Crystal & Symmetry & Case & Functional & Remark & Result \\
\hline
4H-SiC & P6$_{3}$mc & S in an interstitial position, in the lowest form on its migration path & GGA-PBEsol & a rival form or path lies close; not checked against measurements & lowest eigenvalue of the elastic dipole tensor in charge state 0 (positive for lattice expansion) 10.8 eV; middle principal value of the elastic dipole tensor P$_{ij}$ at q = 0 (positive = expands the crystal) 21.3 eV; maximum eigenvalue of the elastic dipole tensor P$_{ij}$ for q = 0 (positive = expansive) 40.8 eV \\
α-quartz GeO$_{2}$ & - & oxygen divacancy, in its lowest form at each charge & r²SCAN & not checked against measurements & lowest eigenvalue of the elastic dipole tensor in charge state 0 (positive for lattice expansion) -9.9 eV; middle principal value of the elastic dipole tensor P$_{ij}$ at q = 0 (positive = expands the crystal) -2.5 eV; maximum eigenvalue of the elastic dipole tensor P$_{ij}$ for q = 0 (positive = expansive) -1.2 eV \\
fluorite CaF$_{2}$ & - & defect pair of a vacancy on the Ca sublattice and H in an interstitial position, in its lowest form at each charge & HSEsol & the supercell may bias an open shell's anisotropy; not checked against measurements & lowest eigenvalue of the elastic dipole tensor in charge state 0 (positive for lattice expansion) -2.8 eV; middle principal value of the elastic dipole tensor P$_{ij}$ at q = 0 (positive = expands the crystal) 5.2 eV; maximum eigenvalue of the elastic dipole tensor P$_{ij}$ for q = 0 (positive = expansive) 5.4 eV \\
InGaZnO$_{4}$ & P2/m & defect pair of an Al substitutional on Zn and a Li substitutional on Zn, with its cations ordered, in its lowest form at each charge & HSEsol & not checked against measurements & lowest eigenvalue of the elastic dipole tensor in charge state 0 (positive for lattice expansion) -10.1 eV; middle principal value of the elastic dipole tensor P$_{ij}$ at q = 0 (positive = expands the crystal) -8.6 eV; maximum eigenvalue of the elastic dipole tensor P$_{ij}$ for q = 0 (positive = expansive) -7.6 eV \\
monoclinic HfO2 & P21/c & In on Hf's site, in its lowest form at each charge & DD-r2SCAN & not checked against measurements & minimum eigenvalue of the elastic dipole tensor P(q = -1), electron chemical potential at the VBM (positive for a defect that expands the host) 2.9 eV; intermediate principal value of the elastic dipole tensor (positive = expansive) for charge state -1, Fermi level at the VBM 3.4 eV; largest eigenvalue of the defect force-dipole tensor at charge -1, with the Fermi level at the valence band edge (positive when the defect expands the lattice) 7.7 eV \\
c-Si & - & As-vacancy complex, in the lowest form on its migration path & HSE06 & the same calculation in r2SCAN missed its lab check & minimum eigenvalue of the elastic dipole tensor P(q = -1), electron chemical potential at the VBM (positive for a defect that expands the host) -11.2 eV; intermediate principal value of the elastic dipole tensor (positive = expansive) for charge state -1, Fermi level at the VBM -11.2 eV; largest eigenvalue of the defect force-dipole tensor at charge -1, with the Fermi level at the valence band edge (positive when the defect expands the lattice) -2.2 eV \\
beta-Si$_{3}$N$_{4}$ & P6$_{3}$/m & C substitutional on N, in its lowest form at each charge & r²SCAN & not checked against measurements & minimum eigenvalue of the elastic dipole tensor P(q = -1), electron chemical potential at the VBM (positive for a defect that expands the host) 0.7 eV; intermediate principal value of the elastic dipole tensor (positive = expansive) for charge state -1, Fermi level at the VBM 8.4 eV; largest eigenvalue of the defect force-dipole tensor at charge -1, with the Fermi level at the valence band edge (positive when the defect expands the lattice) 8.9 eV \\
beta-Ga$_{2}$O$_{3}$ & C2/m & F in an interstitial position, in the lowest form on its migration path & HSE06 & not checked against measurements & minimum eigenvalue of the elastic dipole tensor P(q = -1), electron chemical potential at the VBM (positive for a defect that expands the host) 8.3 eV; intermediate principal value of the elastic dipole tensor (positive = expansive) for charge state -1, Fermi level at the VBM 10.4 eV; largest eigenvalue of the defect force-dipole tensor at charge -1, with the Fermi level at the valence band edge (positive when the defect expands the lattice) 15.1 eV \\
wurtzite GaN & P63mc & Pb on Ga's site, in its lowest form at each charge & DD-r2SCAN & not checked against measurements & minimum eigenvalue of the elastic dipole tensor P(q = +1), electron chemical potential at the VBM (positive for a defect that expands the host) 11.0 eV; intermediate principal value of the elastic dipole tensor (positive = expansive) for charge state +1, Fermi level at the VBM 14.0 eV; largest eigenvalue of the defect force-dipole tensor at charge +1, with the Fermi level at the valence band edge (positive when the defect expands the lattice) 14.0 eV \\
alpha-quartz SiO$_{2}$ & - & Nb substitutional on Si, in its lowest form at each charge & HSE06 & the supercell may bias an open shell's anisotropy; not checked against measurements & minimum eigenvalue of the elastic dipole tensor P(q = -1), electron chemical potential at the VBM (positive for a defect that expands the host) 1.0 eV; intermediate principal value of the elastic dipole tensor (positive = expansive) for charge state -1, Fermi level at the VBM 4.1 eV; largest eigenvalue of the defect force-dipole tensor at charge -1, with the Fermi level at the valence band edge (positive when the defect expands the lattice) 8.3 eV \\
C & Fd-3m & interstitial F, in the lowest form on its migration path & DD-r2SCAN & depends on the cell's size; a rival form or path lies close; the same calculation in r2SCAN missed its lab check & minimum eigenvalue of the elastic dipole tensor P(q = -1), electron chemical potential at the VBM (positive for a defect that expands the host) 10.0 eV; intermediate principal value of the elastic dipole tensor (positive = expansive) for charge state -1, Fermi level at the VBM 28.1 eV; largest eigenvalue of the defect force-dipole tensor at charge -1, with the Fermi level at the valence band edge (positive when the defect expands the lattice) 76.2 eV \\
theta-Al$_{2}$O$_{3}$ & - & defect pair of a Si substitutional on Al and a vacancy on the Al sublattice, in the lowest form on its migration path & HSE06 & a rival form or path lies close; not checked against measurements & minimum eigenvalue of the elastic dipole tensor P(q = -2), electron chemical potential at the VBM (positive for a defect that expands the host) -19.2 eV; intermediate principal value of the elastic dipole tensor (positive = expansive) for charge state -2, Fermi level at the VBM 0.8 eV; largest eigenvalue of the defect force-dipole tensor at charge -2, with the Fermi level at the valence band edge (positive when the defect expands the lattice) 6.6 eV \\
zircon-type HfSiO$_{4}$ & - & Cu substitutional on Hf, in its lowest form at each charge & r²SCAN & the supercell may bias an open shell's anisotropy; not checked against measurements & minimum eigenvalue of the elastic dipole tensor P(q = -1), electron chemical potential at the VBM (positive for a defect that expands the host) -5.2 eV; intermediate principal value of the elastic dipole tensor (positive = expansive) for charge state -1, Fermi level at the VBM -4.2 eV; largest eigenvalue of the defect force-dipole tensor at charge -1, with the Fermi level at the valence band edge (positive when the defect expands the lattice) 5.3 eV \\
wurtzite AlN & - & defect pair of a Ga substitutional on Al and an O substitutional on N, in its lowest form at each charge & r²SCAN & not checked against measurements & minimum eigenvalue of the elastic dipole tensor P(q = +1), electron chemical potential at the VBM (positive for a defect that expands the host) -1.9 eV; intermediate principal value of the elastic dipole tensor (positive = expansive) for charge state +1, Fermi level at the VBM -1.5 eV; largest eigenvalue of the defect force-dipole tensor at charge +1, with the Fermi level at the valence band edge (positive when the defect expands the lattice) 7.7 eV \\
wurtzite BeO & P63mc & F on O's site, in its lowest form at each charge & r²SCAN & not checked against measurements & minimum eigenvalue of the elastic dipole tensor P(q = +1), electron chemical potential at the VBM (positive for a defect that expands the host) 0.8 eV; intermediate principal value of the elastic dipole tensor (positive = expansive) for charge state +1, Fermi level at the VBM 0.8 eV; largest eigenvalue of the defect force-dipole tensor at charge +1, with the Fermi level at the valence band edge (positive when the defect expands the lattice) 7.0 eV \\
zinc blende SiGe & - & P in an interstitial position, an ordered alloy, in the lowest form on its migration path & r²SCAN & a rival form or path lies close; not checked against measurements & minimum eigenvalue of the elastic dipole tensor P(q = +1), electron chemical potential at the VBM (positive for a defect that expands the host) 6.7 eV; intermediate principal value of the elastic dipole tensor (positive = expansive) for charge state +1, Fermi level at the VBM 10.4 eV; largest eigenvalue of the defect force-dipole tensor at charge +1, with the Fermi level at the valence band edge (positive when the defect expands the lattice) 19.3 eV \\
c-BN & - & H in an interstitial position, in its lowest form at each charge & DD-r2SCAN & not checked against measurements & minimum eigenvalue of the elastic dipole tensor P(q = -1), electron chemical potential at the VBM (positive for a defect that expands the host) 10.6 eV; intermediate principal value of the elastic dipole tensor (positive = expansive) for charge state -1, Fermi level at the VBM 10.6 eV; largest eigenvalue of the defect force-dipole tensor at charge -1, with the Fermi level at the valence band edge (positive when the defect expands the lattice) 14.5 eV \\
monoclinic ZrO$_{2}$ & P2$_{1}$/c & Ag substitutional on Zr, in its lowest form at each charge & DD-r2SCAN & not checked against measurements & minimum eigenvalue of the elastic dipole tensor P(q = -3), electron chemical potential at the VBM (positive for a defect that expands the host) 7.5 eV; intermediate principal value of the elastic dipole tensor (positive = expansive) for charge state -3, Fermi level at the VBM 14.9 eV; largest eigenvalue of the defect force-dipole tensor at charge -3, with the Fermi level at the valence band edge (positive when the defect expands the lattice) 24.0 eV \\
c-BAs & - & vacancy on the As sublattice, in its lowest form at each charge & r²SCAN & the same atoms are lower as another defect; not checked against measurements & lowest eigenvalue of the elastic dipole tensor in charge state 0 (positive for lattice expansion) -4.4 eV; middle principal value of the elastic dipole tensor P$_{ij}$ at q = 0 (positive = expands the crystal) -3.0 eV; maximum eigenvalue of the elastic dipole tensor P$_{ij}$ for q = 0 (positive = expansive) 2.2 eV \\
cubic In$_{2}$O$_{3}$ & - & Br in an interstitial position, in the lowest form on its migration path & HSE06 & a rival form or path lies close; not checked against measurements & minimum eigenvalue of the elastic dipole tensor P(q = +1), electron chemical potential at the VBM (positive for a defect that expands the host) 18.4 eV; intermediate principal value of the elastic dipole tensor (positive = expansive) for charge state +1, Fermi level at the VBM 25.1 eV; largest eigenvalue of the defect force-dipole tensor at charge +1, with the Fermi level at the valence band edge (positive when the defect expands the lattice) 35.2 eV \\
rutile SnO$_{2}$ & - & Cu substitutional on Sn, in its lowest form at each charge & HSEsol & the spin is unsure; the supercell may bias an open shell's anisotropy; not checked against measurements & lowest eigenvalue of the elastic dipole tensor in charge state 0 (positive for lattice expansion) -9.7 eV; middle principal value of the elastic dipole tensor P$_{ij}$ at q = 0 (positive = expands the crystal) -6.7 eV; maximum eigenvalue of the elastic dipole tensor P$_{ij}$ for q = 0 (positive = expansive) -2.3 eV \\
body-centered cubic Nb & - & H in an interstitial position, in the lowest form on its migration path & r²SCAN & the same calculation in PBEsol missed its lab check & algebraically smallest eigenvalue of P$_{ij}$, the elastic dipole tensor (positive if the crystal expands) 3.5 eV; intermediate principal elastic dipole component (sign convention: positive = expansive) 3.5 eV; maximum eigenvalue of the elastic dipole tensor P$_{ij}$ (positive = expansive) 3.6 eV \\
theta-TaN & - & H in an interstitial position, in the lowest form on its migration path & r²SCAN & a doubtful electronic state; not checked against measurements & algebraically smallest eigenvalue of P$_{ij}$, the elastic dipole tensor (positive if the crystal expands) 1.6 eV; intermediate principal elastic dipole component (sign convention: positive = expansive) 6.9 eV; maximum eigenvalue of the elastic dipole tensor P$_{ij}$ (positive = expansive) 6.9 eV \\
bixbyite Y$_{2}$O$_{3}$ & - & oxygen–yttrium divacancy, in its lowest form at each charge & HSE06 & not checked against measurements & minimum eigenvalue of the elastic dipole tensor P(q = -1), electron chemical potential at the VBM (positive for a defect that expands the host) 0.2 eV; intermediate principal value of the elastic dipole tensor (positive = expansive) for charge state -1, Fermi level at the VBM 9.8 eV; largest eigenvalue of the defect force-dipole tensor at charge -1, with the Fermi level at the valence band edge (positive when the defect expands the lattice) 10.9 eV \\